Simulation summary

r²SCAN gives PdPtTa2 (Cmmm) a unscreened plasma energy of free electrons of 6.30 eV, a least unscreened plasma energy over polarisations of 6.17 eV, a lowest plasmon of 14.23 eV, a plasmonic quality −ε1/ε2 at 633 nm of 0.35, a sunlight absorbed by an opaque piece of 36 % and a daylight through a 10 nm film of 20 %.
r²SCAN gives B4Cr2W (Immm) a unscreened plasma energy of free electrons of 2.75 eV, a plasmonic quality −ε1/ε2 at 633 nm of 0.15, a sunlight absorbed by an opaque piece of 39 %, a daylight through a 10 nm film of 22 % and a mean interband ε2 from 800 to 2500 nm of 56.
r²SCAN gives TbNi4B (P6/mmm) a unscreened plasma energy of free electrons of 3.66 eV, a least unscreened plasma energy over polarisations of 2.87 eV, a lowest plasmon of 12.34 eV, a plasmonic quality −ε1/ε2 at 633 nm of 0.23, a sunlight absorbed by an opaque piece of 37 % and a daylight through a 10 nm film of 20 %.
r²SCAN gives NiPt4Zn5 (P4/mmm) a unscreened plasma energy of free electrons of 6.76 eV, a least unscreened plasma energy over polarisations of 6.44 eV, a plasmonic quality −ε1/ε2 at 633 nm of 0.40, a sunlight absorbed by an opaque piece of 35 %, a daylight through a 10 nm film of 30 % and a width of hyperbolic range of 0.00 eV.